Computed values

* Pd4AgInSi (space group P4/mmm): DFT-r2SCAN net magnetization 0.0 μB per atom
* NaIn4Pb3 (space group P-6m2): DFT-r2SCAN net magnetization 0.0 μB per atom
* HgIn (space group R-3m): DFT-r2SCAN net magnetization 0.0 μB per atom
* SrZn2As2 (space group P-3m1): DFT-r2SCAN net magnetization 0.0 μB per atom
* PbBrCl (space group F-43m): DFT-r2SCAN net magnetization 0.0 μB per atom
* alpha-UO3 (space group P-3m1): r2SCAN+D4 net magnetization 0.0 μB per atom
* Ca3RhPt2Cd3 (space group P-62m): DFT-r2SCAN net magnetization 0.0 μB per atom
* PdPtGa4 (space group P4/mmm): DFT-r2SCAN net magnetization 0.0 μB per atom
* TeCl4F2 (space group I4/m): r2SCAN+D4 net magnetization 0.0 μB per atom
* ZnGa2GeN4 (space group Pmn21): r2SCAN+rVV10 net magnetization 0.0 μB per atom
* AuScHCl (space group Cmc21): r2SCAN+rVV10 net magnetization 0.0 μB per atom
* CuMgAuO4 (space group Imma): DFT-r2SCAN net magnetization 0.0 μB per atom
* BaCdBiP (space group P4/nmm): r2SCAN+rVV10 net magnetization 0.0 μB per atom
* CdBe(SCN)4 (space group C2): DFT-r2SCAN net magnetization 0.0 μB per atom
* rutile CoF2: r2SCAN+U net magnetization 0.0 μB per atom
* RbScOF2 (space group P4/mmm): DFT-r2SCAN net magnetization 0.0 μB per atom